Computed values

With HSE06@PBE, we obtain for AgLiCl$_{2}$ (Pmn2$_{1}$, #31) a computed band gap of 3.86 eV.
With GW (G0W0@PBEsol), we obtain for double perovskite Ba2YBiO6 (Fm-3m) a computed band gap of 3.91 eV.